DFT results

We ran DFT-r2SCAN on an O atom (bonded to 2 Ga and 1 Zn; 2.94 Å from the defect) at an O vacancy (charge +2; the missing O was bonded to 2 In and 1 Ga; nearest metals In at 2.3 Å, In at 2.5 Å, Ga at 3.0 Å, In at 3.2 Å and Ga at 3.4 Å) in amorphous InGaZnO4 (remark: not checked against measurements; a learned potential made the glass; without the cell's charged background, about 0.2 eV higher per unit of positive charge; with the core hole its sign may differ) and found that its initial-state ΔBE(O 1s) vs. the O mean in the defect-free film is 0.65 eV and its ΔE_B(O 1s, initial state) with respect to the same site in the defect-free cell is 0.54 eV.